Calculated properties

Formula & Space group & Functional & DFT-RPBE adsorption energy E_ads of N [eV] \\
\hline
intermetallic Gd2Cu3Sn6(001) surface & I4mm, No. 107 & RPBE & 0.14 \\
intermetallic La2NiPd(001) surface & Amm2, No. 38 & RPBE & -1.17 \\